Simulation summary

Crystal; Case; Theory; Remark; Result
fluorinated m-ZrO2 (001) surface, bridging F density 7.5 nm⁻², following replacement of 3.7 O nm⁻² at 2 F per O; reaction O(surface) + F2(g) → 2 F(surface) + 1/2 O2(g), 1.07 nm^2 surface supercell; HSE06//r²SCAN+rVV10; not checked against measurements; average reaction energy from zero to this coverage -4.68 eV
bromine-modified amorphous Al2O3 (bare starting surface, 2.7 substitutions/nm², each replacing one O with 2 Br); reaction O(surface) + 2 HBr(g) → 2 Br(surface) + H2O(g), 1.11 nm^2 surface supercell; r²SCAN+rVV10; "not checked against measurements; a rebuilt layer, which a real surface needn't reach; one patch of a glass that a learned potential made"; "average reaction energy from zero to this coverage -1.45 eV; mean reaction energy between 0.9 nm⁻² and this coverage -1.09 eV"